{"formula": "CaAlNbO5", "sg": "C2/c", "xc": "r²SCAN+rVV10", "density [g/cm³]": 4.00, "cohesive energy [eV/atom]": 6.62}
{"formula": "SrIn2Sn", "sg": "P4/mmm", "xc": "DFT-r2SCAN", "density [g/cm³]": 6.41, "energy above competing phases [meV/atom]": 91, "cohesive energy [eV/atom]": 2.86, "states at Fermi level [per eV per atom]": 0.52}
{"formula": "Rb3TeF", "sg": "Pm-3m", "xc": "DFT-r2SCAN", "density [g/cm³]": 3.97, "energy above competing phases [meV/atom]": -40, "cohesive energy [eV/atom]": 2.99}
{"formula": "inverse perovskite Sr3SnO", "xc": "r²SCAN+rVV10", "density [g/cm³]": 4.91, "energy above competing phases [meV/atom]": -65, "cohesive energy [eV/atom]": 4.17, "states at Fermi level [per eV per atom]": 0.00, "measured": "density 4.78 g/cm³ (perovskite type)"}
{"formula": "tetragonal Ba3Au2F4", "sg": "I4/mmm", "xc": "r²SCAN+rVV10", "density [g/cm³]": 7.21, "energy above competing phases [meV/atom]": 76, "cohesive energy [eV/atom]": 4.95}
{"formula": "rhombohedral Sr2RhIr3", "sg": "R-3m", "xc": "DFT-PBEsol", "density [g/cm³]": 12.76, "states at Fermi level [per eV per atom]": 1.03}
{"formula": "2H delafossite CuInO2", "xc": "DFT-r2SCAN", "density [g/cm³]": 6.38}
{"formula": "cotunnite-type SrH2", "sg": "Pnma", "xc": "r²SCAN+rVV10", "density [g/cm³]": 3.39, "energy above competing phases [meV/atom]": -594, "cohesive energy [eV/atom]": 2.89, "measured": "density 3.26 g/cm³ (orthorhombic), cohesive energy 2.69 eV per atom"}
{"formula": "cubic Na3AuO", "sg": "Pm-3m", "xc": "r²SCAN+rVV10", "density [g/cm³]": 5.10, "energy above competing phases [meV/atom]": 52, "cohesive energy [eV/atom]": 2.91}
{"formula": "hexagonal CaNi4B", "sg": "P6/mmm", "xc": "DFT-r2SCAN", "density [g/cm³]": 6.48, "energy above competing phases [meV/atom]": -6, "cohesive energy [eV/atom]": 4.76, "states at Fermi level [per eV per atom]": 0.52}
{"formula": "rhombohedral GeSbTe2Cl", "sg": "R3m", "xc": "r²SCAN+rVV10", "density [g/cm³]": 5.50, "energy above competing phases [meV/atom]": 52, "cohesive energy [eV/atom]": 2.95}
{"formula": "monoclinic KBCN", "sg": "Cc", "xc": "r²SCAN+rVV10", "density [g/cm³]": 1.77, "energy above competing phases [meV/atom]": 587, "cohesive energy [eV/atom]": 5.06}
{"formula": "HgTaS2", "sg": "P-6m2", "xc": "DFT-r2SCAN", "density [g/cm³]": 8.20, "energy above competing phases [meV/atom]": 33, "cohesive energy [eV/atom]": 4.47, "states at Fermi level [per eV per atom]": 0.55}
{"formula": "rhombohedral CaYS2", "sg": "R-3m", "xc": "DFT-r2SCAN", "density [g/cm³]": 3.67, "energy above competing phases [meV/atom]": 20, "states at Fermi level [per eV per atom]": 0.33}
{"formula": "orthorhombic Mn2SeS", "sg": "Pmmn", "xc": "DFT-r2SCAN", "density [g/cm³]": 5.00, "energy above competing phases [meV/atom]": 30, "cohesive energy [eV/atom]": 3.99}
{"formula": "Li2Be2O3", "sg": "C2/m", "xc": "DFT-PBEsol", "density [g/cm³]": 2.36}
{"formula": "triclinic GaB2F7", "sg": "P1", "xc": "r²SCAN+D4", "density [g/cm³]": 2.76}
{"formula": "hexagonal LaB2", "sg": "P6/mmm", "xc": "DFT-r2SCAN", "density [g/cm³]": 6.42, "energy above competing phases [meV/atom]": 258, "cohesive energy [eV/atom]": 5.70, "states at Fermi level [per eV per atom]": 0.59}
{"formula": "tetragonal La4Th", "sg": "I4/m", "xc": "DFT-r2SCAN", "density [g/cm³]": 7.36, "cohesive energy [eV/atom]": 4.30, "states at Fermi level [per eV per atom]": 1.629}
{"formula": "tetragonal Li2CdI4", "sg": "I-42m", "xc": "r²SCAN+rVV10", "density [g/cm³]": 4.21, "energy above competing phases [meV/atom]": 17, "cohesive energy [eV/atom]": 2.55}
{"formula": "orthorhombic V2O5", "sg": "Pna21", "xc": "DFT-r2SCAN", "density [g/cm³]": 2.95, "cohesive energy [eV/atom]": 5.80, "measured": "V2O5 (Pmmn): density 3.4 g/cm³ (given as relative density), cohesive energy 5.6292 eV per atom (0 K)"}
{"formula": "orthorhombic La4Mg2Be3Si5", "sg": "Amm2", "xc": "DFT-r2SCAN", "density [g/cm³]": 4.39, "energy above competing phases [meV/atom]": 21, "cohesive energy [eV/atom]": 4.43, "states at Fermi level [per eV per atom]": 0.33}
{"formula": "trigonal Ba2C6As", "sg": "P-3m1", "xc": "r²SCAN+rVV10", "density [g/cm³]": 4.58, "energy above competing phases [meV/atom]": -5, "cohesive energy [eV/atom]": 6.42, "states at Fermi level [per eV per atom]": 0.19}
{"formula": "rhombohedral LiCa2IO6", "sg": "R-3", "xc": "DFT-r2SCAN", "density [g/cm³]": 4.43, "energy above competing phases [meV/atom]": 22, "cohesive energy [eV/atom]": 4.40}